DFT results

r2SCAN predicts that InAlBaPo₄ (I222) has a median optical transition energy of 3.962 eV.
PBEsol predicts that BaBF5 (Pmn21) has a median optical transition energy of 15.81 eV.
HSE06+BSE predicts that CsICl₆ (R3̄) (biaxial ε∥ = -4.5%, (0001) plane) has a median optical transition energy of 7.431 eV.
G0W0+BSE gives MgK₂Cl₂I₂ (I4/mmm) (under an applied pressure of 0.5 GPa) a median optical transition energy of 8.520 eV.